Computed values

- EtCpH* → EtCp* + H* on the Ru(10-15) surface, EtCpH: 1-ethylcyclopentadiene: RPBE//rev-vdW-DF2 activation barrier from the adsorbed reactant 0.58 eV, energy of the transition state relative to the gas-phase reactant -0.77 eV
- a-InGaZnO4 functionalized with OH at 6.9 groups/nm², surface Ga atom (bonded to 3 O, and to O of the adsorbate; 1.1 Å below the adsorbate-free surface's top heavy atom) beside the adsorbed product of the step O-AlMe(OiPr)* + H2O → O-Al(OH)(OiPr)* + CH4 (earlier: AlMe2(OiPr) monomer binds at O-H and loses Me as CH4), adsorption density 0.86 nm⁻²: r2SCAN on r2SCAN+rVV10 geometries (remark: one small patch, and a learned potential made the glass; the surface is metastable, as it has a lower form; the product may have lower forms) Bader charge of Ga (ground state) 1.91 e, Bader charge of Ga (with the core hole, counting its charge) 2.30 e
- gas-phase reaction In(OAc)3 → In(OAc)2 + OAc: ωB97M(2)//PBE0-D3(BJ) (remark: not checked against measurements) bond dissociation enthalpy at 298 K 410.8 kJ/mol
- the gas-phase dissociative ionization e⁻ + Fe(CO)3(NH3) → Fe(CO)2(NH3)⁺ + CO + 2 e⁻: r2SCAN-D4//ωB97X-D3(BJ) (remark: not checked against measurements) thermochemical threshold energy at 0 K 8.43 eV
- amorphous SiO2 with 4.1 OH per nm², reaction AlMe2(OiPr) → AlC4H10O* + CH3* (AlMe2(OiPr) = isopropoxodimethylaluminium), 1.45 nm² cell: rev-vdW-DF2//r2SCAN+rVV10 (remark: r2SCAN+rVV10 missed its lab check on barriers; one patch of a glass that a learned potential made; the slab has a lower form) transition-state energy (relative to the separated reactants) 1.93 eV
- Al-doped polar orthorhombic Hf0.5Zr0.5O2 (Pca2₁) with Al on 6.25% of cation sites and charge-compensating vacancies on 1.56% of O sites, coherent with the (111) plane of the polar phase at 0% biaxial strain, in its own most stable orientation, one SQS supercell (Hf15Zr15Al2O63): r2SCAN+rVV10 (remark: not checked against measurements) energy relative to the polar Pca21 film 0.0 meV per formula unit
- hydroxylated α-Al2O3(0001) slab carrying 15.3 bridging OH groups per square nanometer of surface, surface O atom (bonded to 2 Al, and to Hf of the adsorbate; accepting an H bond from O; level with the adsorbate-free surface's top heavy atom) beside the adsorbed product of the step O-HfCl3* + H2O → O-HfCl2(OH)* + HCl (earlier: HfCl4 binds at O-H and loses Cl as HCl), adsorption density 0.73 nm⁻²: r2SCAN ΔSCF on r2SCAN+rVV10 geometries (remark: its lab check passed, but had no case like this; the product may have lower forms) core-level O 1s binding energy (from the vacuum level of the adsorbate-free surface, calibrated to one measured line) 534.11 eV, core-level O 1s binding-energy shift (relative to the substrate's own line) -0.13 eV, initial-state part of the O 1s shift (relative to the substrate's own line) 0.02 eV, final-state (screening) part of the O 1s shift (relative to the substrate's own line) -0.15 eV
- pristine Mo(110), band of the in-plane vibration of H bonded to three Mo (mixed with the up-and-down vibration of H bonded to three Mo; 2 modes per cell) at the reacting site after the step NH3 → NH2* + H* (NH3 dissociates at a bond to H), computational cell 1.1 nm² in area: DFT (PBEsol) (remark: not checked against measurements; the product may have lower forms) infrared intensity (per cell, field normal to the surface) 0.4 km/mol